First-principles data

hexagonal C40 titanium disilicide, under 1.5 GPa pressure by DFT (LDA) → density of states within about 0.2 eV of the Fermi energy 0.394 states/eV per atom